Computed values

P42/nmc HfO2 containing 6.25 cation% Y, 6.25 cation% Gd and compensating vacancies on 3.12% of O sites, 0 GPa, Hf28Y2Gd2O62 quasirandom supercell, single configuration
functional: DFT (PBEsol)
remark: the same calculation in r2SCAN+rVV10 missed its lab check; the tetragonal cell is distorted, and is tetragonal only on average
E − E_Pca2_1: -14.4 meV per formula unit

monoclinic P21/c HfO2 co-doped with Al (6.25%) and Mo (3.12%) on the cation sublattice, 0 GPa, Hf29Al2MoO64 quasirandom supercell, single configuration
functional: r2SCAN meta-GGA
remark: not checked against measurements
E − E_Pca2_1: -56.2 meV per formula unit

antipolar orthorhombic (Pbca) ZrO2 with Al on 3.12% of the cation sites and V on 3.12% of the cation sites, stress-free, one quasi-random Zr30AlVO64 cell
functional: r2SCAN meta-GGA
remark: not checked against measurements
E − E_Pca2_1: 9.2 meV per formula unit

antipolar orthorhombic (Pbca) Hf0.75Zr0.25O2 with uncompensated vacancies on 6.25% of the O sites, stress-free, one quasi-random Hf24Zr8O60 cell
functional: DFT (PBEsol)
remark: not checked against measurements
E − E_Pca2_1: -18.4 meV per formula unit

monoclinic (P21/c) Hf0.75Zr0.25O2 with Gd on 6.25% of the cation sites and compensating vacancies on 1.56% of the O sites, stress-free, one quasi-random Hf23Zr7Gd2O63 cell
functional: r2SCAN meta-GGA
remark: not checked against measurements
E − E_Pca2_1: -46.5 meV per formula unit

Hf0.5Zr0.5O2 in the antipolar Pbca phase with Si substituting on 3.12% of cation sites and uncompensated V_O on 3.12% of O sites, 0 GPa, Zr16Hf15SiO62 quasirandom supercell, single configuration
functional: DFT-LDA
remark: not checked against measurements; an electronic state is unsure
E − E_Pca2_1: -3.4 meV per formula unit

non-polar orthorhombic (Pbcn) Hf0.5Zr0.5O2 with Se on 3.12% of the anion sites, 0 GPa, Hf16Zr16O62Se2 quasirandom supercell, single configuration
functional: r²SCAN+rVV10
remark: not checked against measurements
E − E_Pca2_1: 38.9 meV per formula unit

monoclinic P21/c HfO2 co-doped with Sr (3.12%) and Nb (6.25%) on the cation sublattice, 0 GPa, Hf29Nb2SrO64 quasirandom supercell, single configuration
functional: r²SCAN+rVV10
remark: not checked against measurements
E − E_Pca2_1: -37.5 meV per formula unit

Ge,Ti co-doped antipolar orthorhombic Pbca ZrO2 with 6.25% Ge and 6.25% Ti on the cation sites, 0 GPa, Zr28Ge2Ti2O64 quasirandom supercell, single configuration
functional: DFT (PBEsol)
remark: not checked against measurements; the polar phase is strongly distorted
E − E_Pca2_1: 22.2 meV per formula unit

antipolar orthorhombic (Pbca) HfO2 with Eu on 18.8% of the cation sites and compensating vacancies on 4.69% of the O sites, stress-free, one quasi-random Hf26Eu6O61 cell
functional: DFT (PBEsol)
remark: not checked against measurements; the polar phase is strongly distorted; a more distorted form of the stress-free polar phase is lower; a more distorted form of the stress-free antipolar phase is lower
E − E_Pca2_1: -24.3 meV per formula unit

monoclinic P21/c ZrO2 co-doped with Mg (6.25%) and Ta (12.5%) on the cation sublattice, 0 GPa, Zr26Ta4Mg2O64 quasirandom supercell, single configuration
functional: DFT (PBEsol)
remark: not checked against measurements
E − E_Pca2_1: -62.2 meV per formula unit

monoclinic (P21/c) ZrO2 with La on 3.12% of the cation sites and H on 1.56% of the anion sites, stress-free, one quasi-random Zr31LaO63H cell
functional: r²SCAN+rVV10
remark: not checked against measurements
E − E_Pca2_1: -21.2 meV per formula unit